First-principles data

MoWCSi [Pmm2, orthorhombic] by DFT-PBEsol => Poisson's ratio (Hill average) 0.311, longitudinal speed of sound in a polycrystal 6.311 km/s, transverse speed of sound in a polycrystal 3.308 km/s, elastic Debye temperature 472.2 K